The recoil ejection of Cl from the surface of initially clean Al(110) with 2.2 Cl atoms added per nm² (outward normal impulse on an outermost chlorine atom bound to 1 surface aluminum atom, 0.90 nm² simulation cell at 0 K) was studied in r²SCAN, where its bond length d_Cl–Al to the substrate before the impulse equals 2.14 angstrom, its net atomic charge from Bader analysis of the Cl atom about to be kicked equals -0.82 e and its mean Bader charge on the bonded Al neighbors before the kick equals 0.74 e.